[r2SCAN] MoCo2 [Fd-3m] (remark: without LO-TO splitting): maximum zone-center phonon frequency (no LO-TO splitting) = 366 cm⁻¹
[r2SCAN] Cd2MgSTe2 [P3m1, no. 156] (remark: without LO-TO splitting): maximum zone-center phonon frequency (no LO-TO splitting) = 286 cm⁻¹